crystal & space group & case & theory & result \\
\hline
ZnBiF6 & R-3 & +2.4% uniaxial strain along [0001], other dimensions held & PBEsol & avg. NN distance r_NN 2.016 angstrom; shortest F–X distance (X in the first shell) 1.996 angstrom; longest center-to-vertex distance in the F coordination polyhedron 2.154 angstrom \\
AlGa2P3 & P3m1 & on the lattice of AlGa2As3 & r²SCAN & avg. NN distance r_NN 2.454 angstrom; mean distance d_avg of the 4 nearest atoms from the P site 2.456 angstrom \\
Ga2PSb & R3m & +1% biaxial strain in the (0001) plane, other dimensions held & PBE & avg. NN distance r_NN 2.478 angstrom; shortest P–X distance (X in the first shell) 2.387 angstrom; longest center-to-vertex distance in the P coordination polyhedron 2.519 angstrom \\
Hf3P2S3 & P-62m & +3.6% uniaxial strain along [11-20], other dimensions held & PBEsol & avg. NN distance r_NN 2.555 angstrom; shortest P–X distance (X in the first shell) 2.781 angstrom; longest center-to-vertex distance in the P coordination polyhedron 2.831 angstrom \\